Compound & System & Method & Distance between B and its nearest Ga neighbour [Å] & Bond-stretching force constant k between B and its nearest Ga neighbor [eV/Å²] & Distance between B and its 3 nearest As neighbours [Å] & Spring constant along the B–As axis for each of the 3 nearest As atoms [eV/Å²] \\
\hline
zinc-blende gallium(III) arsenide & interstitial B, charge state +1 & r²SCAN & 1.95 & 15.0 & 2.13 & 5.6 \\